{"compound": "Ga dangling bond backed by two As atoms and one O atom near the Al2O3 interface with the cation-terminated (001) face of In0.5Ga0.5As", "system": "0.5 Å into the In0.5Ga0.5As from interface 2, the lower cation-terminated (001) face of In0.5Ga0.5As against Al2O3, total charge 0, reaction: Ga• + HCl → Ga-Cl + H", "method": "RPBE", "remark": "one path at one site in one model; the dangling bond's spin starts on another atom; not checked against measurements", "reaction energy from isolated reactants to isolated products [eV]": 1.32}
{"compound": "RuCp2 adsorbed on Si(111), with one OH on each top Si atom", "system": "coverage 0.87 per nm², intact", "method": "RPBE-D3//r2SCAN+rVV10", "remark": "not checked against measurements; an idealized termination", "Ead (negative values indicate attraction to the surface) [eV]": -0.57}
{"compound": "α-cristobalite SiO2(101) with 4.9 single silanols per nm²", "system": "reaction Ge-O-H* + TiCl4 → Ge-O-TiCl3* + HCl (next cycle's ligand exchange; following O-H* + GeCl4 → O-GeCl3* + HCl and then O-GeCl3* + H2O → O-GeCl2(OH)* + HCl and then O-GeCl2(OH)* + H2O → O-GeCl(OH)2* + HCl and then O-GeCl(OH)2* + H2O → O-Ge(OH)3* + HCl; the grafted Ge is bonded to one O of the surface), 1.63 nm² cell", "method": "transition-state theory on HSE06-D3(BJ)//r2SCAN+rVV10", "remark": "r2SCAN+rVV10 missed its lab check on barriers", "log10 of the pseudo-first-order rate constant (s⁻¹) for reaction of a free site with the gas at 1 Torr and 100 °C": 3.3, "log10 of the pseudo-first-order rate constant (s⁻¹) for reaction of a free site with the gas at 1 Torr and 200 °C": 3.0, "log10 of the pseudo-first-order rate constant (s⁻¹) for reaction of a free site with the gas at 1 Torr and 300 °C": 2.8, "log10 of the pseudo-first-order rate constant (s⁻¹) for reaction of a free site with the gas at 1 Torr and 400 °C": 2.6, "log10 k for the surface reaction of the adsorbed reactant (k in s⁻¹, 100 °C)": 4.4, "log10 k for the surface reaction of the adsorbed reactant (k in s⁻¹, 200 °C)": 6.3}
{"compound": "(001)-oriented ferroelectric PbZr0.5Ti0.5O3 film (P4mm) sandwiched between short-circuited VN(001) electrodes", "system": "17 cation planes thick, ending in PbO, ordered alloy, rock-salt VN strained to fit the film, abrupt single-domain model", "method": "LDA on r2SCAN+rVV10 geometries", "remark": "the same calculation in HSE06 missed its lab check; carriers spilled into the film in r2SCAN+rVV10, so barriers and fields reflect a pinned band edge, not the interface", "n-type SBH (polarization away from the interface) [eV]": -0.14, "Φn (P pointing toward the interface) [eV]": 0.38, "hole barrier height for polarization directed away from the interface [eV]": 2.47, "Φp (P pointing toward the interface) [eV]": 1.96}
{"compound": "(111) surface of germanium with one F atop every top-layer Ge atom", "system": "etch step Br2(g) → Br (on a further Ge) + Br (on the site's own Ge), with the surface's Ge-Ge and Ge-Ge (the named bond) parted (the first reaction of Br2 near the Ge-Ge back bond of (*Ge)2GeF2; once the site has reacted with 1 F2), simulation cell with a 1.25 nm² cross-section parallel to the surface", "method": "RPBE//r2SCAN+rVV10", "remark": "r2SCAN+rVV10 missed its lab check on barriers; an adsorbed atom starts beneath the surface; another bond may react more easily", "energy barrier from the adsorbed state [eV]": 1.12, "ETS − E_separated reactants [eV]": 1.38, "reverse barrier [eV]": 1.71, "overall barrier (largest rise from any state to a later one) [eV]": 1.38}
{"compound": "vitreous CaMgSi2O6", "system": "reaction Si-O + NH3 → Si-NH2 + H-O of one molecule with one Si-O bond, at one 1.62 Å bond picked for a low transition state, with the attacked Si bonded to 4 O, and the leaving O to 1 Si, 2 Mg and 1 Ca at angles of 77°, 96° and 147° to the bond", "method": "r2SCAN+rVV10", "remark": "barely checked against measurements; a learned potential made the glass; other bonds change too; probably about 0.2 eV too low, to judge by coupled cluster on molecules; the search is unsure in glasses with a metal; the highest of 3 saddles; the attacked bond doesn't fully break", "ΔE‡ (relative to the separated gas molecule and glass) [eV]": 1.06}
{"compound": "aqueous cleavage of the Si-O bond of Si(OH)3-OAs(OH)2 (a cluster model of arsenic-doped oxide) by HF2⁻ with NH4⁺", "system": "extra explicit H2O: 3, etchant: 1 mol/L, preassociated, mechanism: associative", "method": "ωB97M-V/SMD//B3LYP-D4", "remark": "this method missed its lab check", "in vacuo electronic energy contribution to the free energy of activation at 25 °C [kJ mol⁻¹]": -89.8, "continuum solvation contribution to ΔG‡ at 25 °C [kJ mol⁻¹]": 56.8, "ΔZPE‡ at 25 °C [kJ mol⁻¹]": 16.7, "thermal enthalpy contribution to the Gibbs free energy of activation at 25 °C [kJ mol⁻¹]": -6.1, "entropic component of the activation free energy (−TΔS, 25 °C) [kJ mol⁻¹]": 67.8}
{"compound": "bare, unpassivated NiSi(010) (space group No. 62, Pnma setting, b shortest)", "system": "Co atom (bonded to H and 6 C, and to 2 Si of the surface) of intact adsorbed CoCp2, θ = 0.89 nm⁻²", "method": "RPBE ΔSCF on r2SCAN+rVV10 geometries", "remark": "not checked against measurements; the thin slab distorts; the surface is metastable, as it has a lower form; partly dissociated, with a bond stretched by over 18%; a bond of the surface opens; less sure for a transition metal in a compound", "core-level Co 2p3/2 binding-energy shift (relative to Co bonded to 7 C in gaseous CoCp(CO)2, after adding the adsorbate-free surface's work function) [eV]": -3.12}
{"compound": "AlN", "system": "(Zn_{Al} + Zn_{Al}) complex, charge +1, spin 3/2, about Cs symmetry, nucleus: Al with 4 N at 1.87 to 1.91 Å, 1.91 Å from the atom with the most spin, mean of 2 alike, the lower in isotropic coupling's size of 2 such", "method": "DD-PBE0 on HSE06 geometries", "²⁷Al quadrupolar coupling constant [MHz]": 4.84, "site spin magnetisation (Voronoi-cell integration) [electrons]": -0.003}
{"compound": "β-Si3N4(10-10) with 4.5 NH2 and 4.5 NH per nm²", "system": "etch step (*N)2SiF2 + HF(g) → (*N)SiF3 + *NH (HF breaking the Si-N back bond; once the site has reacted with 1 HF), 1.32 nm² cell", "method": "HSE06-D3(BJ)//r2SCAN+rVV10", "remark": "not checked against measurements", "energy of adsorption before reaction (negative = favourable) [eV]": -0.87, "reaction energy from separated reactants to product [eV]": -1.04}
{"compound": "hydroxylated monoclinic HfO2(-111), with 2.3 terminal OH and 2.3 bridging OH per nm²", "system": "reaction O-H* + SiI4 → O-SiI3* + HI (first ligand exchange), 1.31 nm² cell", "method": "RPBE//r2SCAN+rVV10", "remark": "not checked against measurements; the reference surface relaxed to a lower form; the surface rearranged as it relaxed", "reaction energy from separated reactants to separated products [eV]": -0.17, "reaction energy from isolated reactants to adsorbed products (before desorption) [eV]": 0.01, "ΔE_des (gaseous product) [eV]": -0.17}
{"compound": "N diffusion along the Σ5(310)[001] symmetric tilt GB in bcc Ta", "method": "DFT (PBEsol)", "remark": "the same calculation in r2SCAN missed its lab check", "[001] diffusion activation energy, migration plus any defect formation [eV]": 1.31, "[1-30] diffusion activation energy, migration plus any defect formation [eV]": 1.31, "activation energy difference relative to bulk diffusion, along the easiest direction [eV]": -0.24, "segregation-corrected activation energy difference, Qgb + E_seg − Q_bulk (easiest direction) [eV]": -0.77}
{"compound": "the gas-phase insertion SiH(CH3)3 + SiHCl → CH3SiH(CH3)SiHClCH3", "method": "PW6B95-D3(BJ)//ωB97X-D3(BJ)", "remark": "the same calculation in ωB97M-V missed its lab check on activation energies", "activation enthalpy at 298 K relative to the separated reactants on the singlet surface [kJ mol⁻¹]": 55.9}
{"compound": "Ga-Zn-O in the amorphous phase (Ga:Zn at. ratio 1:2)", "system": "O atom (bonded to 1 Ga and 3 Zn; 3.58 Å from the defect) at an O vacancy (charge +2; the missing O was bonded to 4 Zn; nearest metals Zn at 2.2 Å, Zn at 2.6 Å, Zn at 2.8 Å, Ga at 3.1 Å and Zn at 3.3 Å)", "method": "LAK on r2SCAN geometries", "remark": "such values missed their lab check; a learned potential made the glass; includes a lasting rearrangement of the glass", "NQCC C_Q for ¹⁷O [MHz]": 2.06}
{"compound": "bare α-Al2O3(0001)", "system": "reaction BCl3 → BCl2* + Cl* (dissociative adsorption), 1.37 nm² cell", "method": "r2SCAN+rVV10", "remark": "not checked against measurements; the product has a lower form", "reaction energy relative to the separated reactants [eV]": -2.16}
{"compound": "pristine Rh(111)", "system": "band of the rock of CH3 bonded to Al (mixed with the Al-C stretch of CH3 bonded to Al; 2 modes per cell) at the reacting site before the step Cl* + AlMe2* → AlMe2Cl (earlier: AlMe2Cl monomer dissociates at its bond to Cl), cell covering 1.0 square nanometres", "method": "r2SCAN+rVV10", "remark": "such values missed their lab check in r2SCAN+rVV10", "harmonic frequency ω of the band's lowest-frequency mode [cm-1]": 618, "harmonic vibrational frequency of the band's highest mode [cm-1]": 652}
{"compound": "an N vacancy near the interface of SiO2 on the polar faces of Al0.25Ga0.75N", "system": "0.7 Å into the Al0.25Ga0.75N from interface 2, the N face, (000-1), of Al0.25Ga0.75N against SiO2, at a site bonded to 1 Al + 2 Ga + 1 Si, Fermi level at the VBM of Al0.25Ga0.75N, against N2 molecules", "method": "HSE06 hybrid DFT", "remark": "one site in one model; the defect moves or rebonds away from this site; not checked against measurements", "formation energy (q = +1) [eV]": -0.23, "formation energy (q = 0) [eV]": 3.45, "formation energy (q = -1) [eV]": 7.31}
{"compound": "diffusion of the pair of substitutional S and a vacancy on Si sites along the (114)[1-10] symmetric tilt grain boundary in C11b WSi2", "method": "DFT (PBEsol)", "remark": "not checked against measurements", "migration barrier in the easiest direction minus the bulk's, plus the segregation energy [eV]": -1.83}
{"compound": "WS2", "system": "W recoil, 2H polytype, bonded to 6 S, 150-atom supercell at 0 K, r2SCAN+rVV10 lattice, recoil along [-1 0.73 0.27 -0.02], 55° off a bond direction, passing 0.8 Å from the W atom 3.1 Å ahead", "method": "r2SCAN molecular dynamics", "remark": "not checked against measurements; an atom ends near the limit at which its site counts as vacant", "displacement threshold Td for generating any Frenkel pair [eV]": 49.1}
{"compound": "CH3OH(a) → CH2OH(a) + H(a) on the Mo(110) surface with a preadsorbed oxygen density of 10.7 atoms/nm²", "system": "1.12 nm² of surface per periodic cell", "method": "harmonic transition-state theory on RPBE//rev-vdW-DF2", "remark": "the layer has a lower arrangement that the search missed", "log₁₀ of the forward rate constant kf (s⁻¹) at 200 °C": -1.0, "log₁₀ of the forward rate constant kf (s⁻¹) at 300 °C": 1.3, "log₁₀ of the forward rate constant kf (s⁻¹) at 400 °C": 2.9}
{"compound": "In-Ga-O in the amorphous phase (In:Ga at. ratio 3:1)", "system": "O atom (bonded to 4 In; 3.17 Å from the defect) at interstitial H (charge -1; as a hydroxyl; nearest metals In at 2.3 Å, In at 2.4 Å, In at 2.7 Å, In at 2.9 Å and In at 2.9 Å)", "method": "r2SCAN meta-GGA", "remark": "such values missed their lab check; a learned potential made the glass; metals trap two of the electrons, and in HSE06 such forms are almost never as stable as charge +1", "NQCC C_Q for ¹⁷O [MHz]": 1.80, "quadrupole asymmetry parameter η": 0.75}
{"compound": "silyl-transfer reaction Al(CH3)3 + Si2Cl6 → Al(SiCl3)(CH3)2 + SiCl3CH3 in the gas phase", "method": "ωB97X-D3(BJ)", "molar activation entropy from infinitely separated reactants along the singlet reaction path at 1 bar and 298 K [J/(mol K)]": -204.1, "zero-point energy of the singlet transition state relative to the separated reactants [kJ mol⁻¹]": 9.0}
{"compound": "aqueous oxidation of the Ge-Si bond of GeH2-Si on an edge of a ten-atom cage cut from silicon and capped with H, as on a (100) face, with Si elsewhere (a cluster model of SiGe) by H2O2", "system": "stepwise oxidative pathway, 1 M etchant, 3 added explicit waters", "method": "ωB97M-V/SMD//B3LYP-D4", "remark": "this method missed its lab check; the change with temperature is unreliable; ωB97M-V's barriers for Ge and SiGe are far above those from measured etch rates", "activation free energy at 80 °C (largest rise from the reactants or any earlier minimum) [kJ mol⁻¹]": 143.3, "log10 of the pseudo-first-order Eyring rate constant per bond in s⁻¹ at 80 °C and 1 mol/L etchant": -8.3}
{"compound": "a-In–Ga–Zn–O with cation ratio In:Ga:Zn = 1:2:1", "system": "Zn atom (bonded to 4 O at 1.87 to 2.12 Å), defect-free, melt-quenched sample 8", "method": "LAK on r2SCAN geometries", "remark": "such values missed their lab check; a learned potential made the glass", "⁶⁷Zn C_Q [MHz]": -23.1}
{"compound": "gaseous InMeF", "system": "name: fluoro(methyl)indium", "method": "binary-encounter-Bethe (BEB) theory on G0W0 levels//ωB97X-D3(BJ)", "remark": "not checked against measurements", "total electron-impact ionization cross section at 10 eV [Å²]": 0.191, "total electron-impact ionization cross section at 12 eV [Å²]": 0.470, "total electron-impact ionization cross section at 15 eV [Å²]": 1.24, "total electron-impact ionization cross section at 20 eV [Å²]": 3.01, "total electron-impact ionization cross section at 30 eV [Å²]": 5.53, "total electron-impact ionization cross section at 50 eV [Å²]": 7.97}
{"compound": "insertion AlH(CH3)2(g) + SiHCl(g) → AlH(SiHClCH3)(CH3)(g)", "method": "ωB97X-D3(BJ)", "remark": "an atom bridges the metal and another atom in the product", "ΔSr(T = 298 K, P = 1 bar) [J/(mol K)]": -170.9, "ΔZPE of reaction [kJ mol⁻¹]": 14.9}
{"compound": "bixbyite In2O3", "space_group": "Ia-3", "system": "substitutional vanadium impurity at the In site, charge +1, spin 1/2, on the In site with 6 O at a mean 2.19 Å, about C2 symmetry, nucleus: In with 6 O at 2.13 to 2.26 Å, 3.35 Å from the atom with the most spin, mean of 2 alike", "method": "HSE06 hybrid DFT", "remark": "the isotropic part lacks core polarization", "A(¹¹⁵In) principal value (smallest in magnitude) [MHz]": 98.2, "A(¹¹⁵In) principal value (second largest in magnitude) [MHz]": 98.2, "largest-magnitude principal component of the indium-115 hyperfine interaction [MHz]": 106}
{"compound": "Ga-Zn-O in the amorphous phase (Ga:Zn at. ratio 5:1)", "system": "Zn atom (bonded to 3 O at 1.88 to 2.00 Å), defect-free, melt-quenched sample 6", "method": "r2SCAN with semicore states", "remark": "such values missed their lab check; a learned potential made the glass", "⁶⁷Zn C_Q [MHz]": 39.2}
{"compound": "cubic Y2O3", "space_group": "Ia-3", "system": "(Vac_{O} + F_{O}) complex, charge 0, spin 1/2, about C1 symmetry, nucleus: F with 4 Y at 2.33 to 2.58 Å, part of the defect, 2.58 Å from the atom with the most spin", "method": "r2SCAN on HSE06 geometries", "site spin magnetisation (Voronoi-cell integration) [electrons]": 0.051}
{"compound": "GaAl7N8", "space_group": "Cm", "system": "Li on Al's site, an ordered alloy, on the 2a site with 4 N neighbours at a mean 1.90 Å", "method": "r2SCAN with HSE06 band edges + a polaron self-interaction correction", "remark": "a lower state may be missing; such peaks were too low in GaN", "Eem (radiative e⁻ capture, initial charge -1) [eV]": 2.36}
{"compound": "interstitial H near the interfaces of the HfO2/SiO2/Si(001) structure", "system": "1.3 Å inside amorphous SiO2 from interface 1 between SiO2 and the upper (001) surface of Si, coordinated by 1 Si (q = +1) or 1 Si (q = -1)", "method": "r2SCAN meta-GGA", "remark": "one site in one model; its rebonding leaves an atom further out short of a bond; not converged with the cell's size; the same calculation in HSE06 missed its lab check", "defect effective U parameter centered on charge state 0 [eV]": -0.21}
{"compound": "amorphous Ga2O3", "system": "one Ne atom, at one cell's bottleneck, in a ring of 4 Ga and 4 O atoms, centred 1.59 Å from the nearest atom of the undisturbed glass, closest contact Ne to O 2.20 Å", "method": "PBE0-D3(BJ) on r2SCAN+rVV10 geometries", "remark": "not checked against measurements; a learned potential made the glass", "bottleneck energy of the easiest permeation path through the glass, relative to the permeant in vacuum [eV]": 2.67, "migration energy Em (deepest site to the peak of the lowest-barrier path across the glass) [eV]": 2.45}